antifluorite Na2Se in Fm-3m by LDA => compression modulus 29 GPa
TiNbCP in P4/mmm by PBEsol => compression modulus 213 GPa